DFT results

compound  space group  case  functional  result
Pd2SeS3  P2_1  -  DFT-PBEsol  density of states N(E) averaged over approximately E_F ± 0.4 eV 0.183 states/eV per atom; G_VRH 23.03 GPa; E_Hill 58.26 GPa; isotropic Poisson ratio (VRH) 0.265; longitudinal acoustic velocity (polycrystalline average) 3.599 km/s; polycrystalline shear wave velocity 2.036 km/s
Rb2AsP2  Fmmm  neutral P vacancy, supercell size: 30 atoms, reference: pure elements  DFT-r2SCAN  E_form 1.39 eV